Calculations on the reaction CH3NCH2* → CH3NCH* + H* on Mo(110) with rev-vdW-DF2 (remark: this method missed its lab check) yield an activation barrier relative to the adsorbed reactant of 0.35 eV and a saddle-point energy with respect to the gaseous reactant of -2.31 eV.
With RPBE//rev-vdW-DF2, we obtain for SiHSiH_ad → 2 SiH_ad on Ru(10-11) (remark: an adsorbate has partly split) an activation barrier relative to the adsorbed reactant of 0.74 eV.
With RPBE//rev-vdW-DF2, we obtain for IrF* → Ir* + F* on Si-precovered Ir(111) (16.5 Si/nm²) (surface cell area 1.03 nm²) (remark: the surface itself rearranges; the layer rearranges into a lower form than its reference; the layer has a lower arrangement that the search missed; the barrier may be far too high, as the path may not begin at the reactant's lowest pose; counts from the reactant's rearranged layer; the top may be too high, as its layer is in a higher form than the reactant's; the layer is metastable) an activation barrier relative to the adsorbed reactant of 0.41 eV.
Calculations on the reaction Rh(acac)(CO)2* → Rh(CO)2* + acac* on Rh(111) precovered with 5.1 O per nm² (1.57 nm² cell, acac: acetylacetonate) with RPBE//rev-vdW-DF2 (remark: the barrier may be too high, as the path starts above the reactants' lowest state; the reactant is unbound in this method, so this means little) yield an activation barrier relative to the adsorbed reactant of 1.29 eV.